vacuum-separated Hf$_{0.5}$Zr$_{0.5}$O$_{2}$ (101) slab containing 8 cation planes and constructed from the non-centrosymmetric orthorhombic structure (space group Pca2_1), c as the polar axis, Hf layers alternating with Zr layers, each surface carrying 1 adsorbed NH$_{3}$ per 37 Å² by one-shot HSE06 on r2SCAN+rVV10 orbitals and geometries (remark: not checked against measurements) -> total energy of the corresponding bulk phase relative to the bulk m-phase (P21/c) 66.1 meV per cation